DFT results

formula; system; method; fluorine–aluminum separation for the 4th closest Al in the combined coordination environment of F and its unrelaxed site [Å]; F–Al stretching force constant for the 4th nearest Al among the neighbors of F and of its initial site [eV/Å²]
α-aluminium oxide; substitutional F impurity at the O site, charge state -1, F relaxed off-center, resembling an interstitial–vacancy pair; DFT-PBEsol; 2.91; 0.8